Simulation summary

paraelectric Sn₂P₂S₆ by r2SCAN meta-GGA (remark: without LO-TO splitting) → highest Γ-point phonon frequency 583 cm^-1
LiSbF₄ (P2₁3, #198), holes in the valence band by HSE06+SOC (remark: The holes are so heavy that they may hop rather than move in bands, which the calculation assumes) → thermopower S with 1e+18 carriers/cm³ at 900 K 845 uV/K, thermopower S with 1e+19 carriers/cm³ at 900 K 646 uV/K, thermopower S with 1e+20 carriers/cm³ at 900 K 448 uV/K, thermopower S with 1e+21 carriers/cm³ at 900 K 246 uV/K
Cu₂InGaS₄ (I4̄, #82) by r2SCAN meta-GGA → high-frequency edge of the phonon DOS 365 cm^-1, frequency of the uppermost LO branch as q → 0 365 cm^-1, arithmetic mean of the phonon frequencies 203 cm^-1, Debye temp. (from avg. phonon frequency) 389 K, maximum phonon gap 66 cm^-1, E_ZPE 37.7 meV per atom
CuAu-type CuInSe₂, evaluated at temperature T = 300 K by r²SCAN+rVV10 → κ_L along a 8.3 W/(m·K), LTC along the b-axis 8.3 W/(m·K), phonon thermal conductivity parallel to c 6.9 W/(m·K) [experiment: CuInSe2 (chalcopyrite, I-42d): thermal conductivity = 0.086 W/(cm K)]